According to PBEsol on HSE06 geometries, Ge on Al's site next to Sc on Al's site in wurtzite AlN (P63mc) (charge 0, spin 1/2, about C1 symmetry) (remark: this charge is never the stable one) has a N↑ − N↓ summed over all Al atoms of 0.18 electrons, a N↑ − N↓ summed over all Ge atoms of 0.22 electrons, a N↑ − N↓ summed over all N atoms of 0.43 electrons and a N↑ − N↓ summed over all Sc atoms of 0.18 electrons.
According to PBEsol on HSE06 geometries, Rh in an interstitial position in corundum (Al2O3) (charge state 0, total spin 1/2, approximate point group C1) has a N↑ − N↓ summed over all Al atoms of -0.01 electrons, a N↑ − N↓ summed over all O atoms of 0.27 electrons and a N↑ − N↓ summed over all Rh atoms of 0.74 electrons.